Calculated properties

Q: What does rev-vdW-DF2 give for the decomposition of surface-bound SiIOH to surface-bound OH and SiI on silicon-terminated Mo3Si(110) (remark: not checked against measurements)?
A: The ΔE of reaction with adsorbates at infinite separation is 0.32 eV.

Task: estimate the HSE06+D3(BJ)//r2SCAN+rVV10 result for a 2-atom Pt cluster on bare GaAs(110) (lowest form found, including any reaction with the surface) (remark: the same calculation in r2SCAN+rVV10 missed its lab check; an atom lies within the surface; it reacts with the surface, and a lower structure may well be missing).
Answer: binding energy per atom relative to isolated adatoms (positive = bound) 0.08 eV and binding energy per atom relative to free atoms (positive = bound) 4.92 eV

Task: estimate the r2SCAN on r2SCAN+rVV10 geometries result for a free-standing (001) film of 8 cation layers cut from monoclinic (P21/c) Hf0.5Zr0.5O2 (Hf and Zr in alternate planes, bare) (remark: not checked against measurements).
Answer: surface energy (mean of both faces) 1.67 J/m², total energy relative to the bulk m-phase (P21/c) 347.9 meV per cation, E_rel of the parent crystal (reference: bulk monoclinic P21/c) 0.3 meV per cation and magnitude of the vacuum-level step across the film 0.17 eV

Task: estimate the rev-vdW-DF2 result for CH3I(ads) on NiAl(110) with Al/Ni termination.
Answer: shortest I-Ni distance (adsorbate I, surface Ni) 2.66 angstrom, largest C-H bond length inside the adsorbate 1.10 angstrom and d_C–I of the adsorbed species 2.19 angstrom

Q: What does scalar-relativistic Hartree-Fock give for the V + Hf system (two neutral atoms in free space) (lowest potential curve found, separated-atom asymptote set to zero) (remark: not checked against measurements)?
A: The interaction energy ΔE_int at 0.3 Å is 9236.5 eV, the interaction energy ΔE_int at 0.35 Å is 6144.8 eV, the interaction energy ΔE_int at 0.4 Å is 4177.6 eV, the interaction energy ΔE_int at 0.45 Å is 2900.2 eV, the interaction energy ΔE_int at 0.5 Å is 2066.8 eV and the interaction energy ΔE_int at 0.6 Å is 1121.0 eV.

Q: What does r2SCAN with a full core hole give for an O atom (neighbours Zn at 1.94 Å (which has 4 O), In at 2.09 Å (5 O), In at 2.24 Å (6 O), Zn at 2.27 Å (4 O); 1.68 Å from the defect) at an O vacancy (charge +2; the missing O was bonded to 1 In and 3 Zn; nearest metals Zn at 1.9 Å, In at 2.1 Å, Zn at 2.2 Å, Zn at 3.1 Å and Zn at 3.2 Å) in non-crystalline In-Zn oxide of metal composition In:Zn = 1:1 (convolved with a 1 eV broadening function, energies calibrated on the observed peak of ZnO) (remark: not checked against measurements; a learned potential made the glass)?
A: The O K-edge absorption cross section at the 1st of 3 peaks is 1.01 Mb, the absolute height of the 2nd of 3 peaks in the oxygen K-edge absorption spectrum is 0.68 Mb and the O K-edge XAS peak height (absolute cross section, 3rd of 3 peaks) is 0.54 Mb.

Q: What does scalar-relativistic ωB97M-V give for an isolated pair of neutral Mg and Cd atoms (lowest electronic state found, relative to the separate atoms) (remark: not checked against measurements)?
A: The interaction energy ΔE_int at 1.8 Å is 5.866 eV, the interaction energy ΔE_int at 2 Å is 3.251 eV, the interaction energy ΔE_int at 2.2 Å is 1.796 eV, the interaction energy ΔE_int at 2.4 Å is 0.972 eV, the interaction energy ΔE_int at 2.6 Å is 0.505 eV and the interaction energy ΔE_int at 2.8 Å is 0.243 eV.

Task: estimate the PBE0-D3(BJ)/SMD//B3LYP-D4 with no outer waters result for the aqueous conversion of [Zn(C3H4N2)(H2O)5]²⁺ (octahedral, singlet, ligand bound by 1 ring N, protonated at ring N) to [Zn(C3H4N2)(H2O)4]²⁺ (trigonal bipyramidal, singlet, ligand bound by 1 ring N, protonated at ring N) (balanced by liquid water; ligand, in any protonation state: pyrazole) (remark: not checked against measurements).
Answer: standard Gibbs energy change at 25 °C 7.4 kJ mol⁻¹

Q: What does r2SCAN+rVV10 give for InMe3 adsorbed on bare NiSi(010), in the setting Pnma, whose b is the shortest axis (coverage 0.89 per nm², reacted: split into InCH3 (on Ni and Si) and 2 × CH3 (on Si), 2 In-C bonds opened) (remark: not checked against measurements; the thin slab distorts; the surface is metastable, as it has a lower form; other products may be lower)?
A: The reactive adsorption energy from the gas (negative if exothermic) is -4.23 eV.

Task: estimate the r2SCAN+rVV10 result for an inhibitor layer of phenol (bound by phenol → C6H5O* + ½ H2) on bare molybdenum(110) (surface cell area 1.54 nm²) (remark: this method missed its lab check on layers' densities and losses).
Answer: full-layer coverage, until sites run out or further molecules gain over 2.0 eV less than the first 2.6 molecules per nm²

Q: What does PBEsol on r2SCAN+rVV10 geometries give for paired Sc_Ga and O_N substituents at the 180° DW on (21-30) in wz-GaN (IDB* structure, kink-kink separation 2.5 cells, kink-mediated wall motion using the existing kinks, charge q = +1, defect at (0.333, 0.667, 0) + (-0.333, 0.333, 0) in nonpolar-parent fractional coordinates, areal density 1/(87 Å²) on the wall) (remark: not checked against measurements)?
A: The pristine-wall migration barrier for the same area of wall is 1.095 eV.

Q: What does r2SCAN+rVV10 give for a free-standing θ-Al2O3(100) slab (C2/m) with 6 cation layers (indexed on a 11.8 × 2.9 × 5.6 Å cell, 2×1 cell, with 1 × (O replaced by 2 F) on each face per 33 Å² cell) (remark: not checked against measurements)?
A: The cation interlayer distance d_1,2, counted from the surface and averaged over the two sides of the slab is 2.856 angstrom, the cation interlayer distance d_2,3, counted from the surface and averaged over the two sides of the slab is 2.866 angstrom and the cation interlayer distance d_3,4, counted from the surface and averaged over the two sides of the slab is 2.842 angstrom.